Simulation summary

When a substrate-free ZrO2 film with a thickness of 8 cation layers, cut parallel to the (011) plane of the polar Pca21 crystal (polar axis c, with 1 × (O added as a peroxide) on each face per 38 Å² cell, faces named by its polarization as cut) is calculated with HSE06 on r2SCAN+rVV10 geometries (remark: not checked against measurements; the film left that phase as it relaxed, and what it became depends on the search; the k-mesh can miss a band edge), the ionisation potential at the positive polar surface is 7.21 eV, the ionization energy of the negative polar surface is 7.22 eV, the χ (P⁺ surface) is 1.96 eV, the EA of the negatively polarized surface is 1.97 eV and the computed band gap (counting any surface states) is 5.25 eV.
When a (111) slab in vacuum with 5 cation layers cleaved from bulk cubic HfO2 (space group P-43m) (at +1.5% biaxial strain, bare, held to its symmetry) is calculated with r2SCAN+rVV10 (remark: the same calculation in HSE06 missed its lab check; keeps its phase only while its symmetry is held; the k-mesh can miss a band edge), the ionisation energy I from bulk Ev at the surface with positive bound charge is 7.59 eV and the ionization energy (IE) from the bulk VBM at the face with negative polarization charge is 7.54 eV.